Computed values

## amorphous GeSe, reaction Ge-Ge + HF → Ge-F + H-Ge of one molecule with one Ge-Ge bond, at one 2.55 Å bond picked as typical, with the attacked Ge bonded to 2 Se and 2 Ge, and the leaving Ge to 3 Se and 1 Ge at angles of 105°, 115° and 132° to the bond, with the molecule beside it, before it reacts
r2SCAN+rVV10 results
remark: a learned potential made the glass
q_Bader(attacked Ge): 0.61 e
Bader charge of the leaving germanium: 0.79 e
net Bader charge on the reacting molecule's F: -0.82 e
q_Bader(transferred H): 0.68 e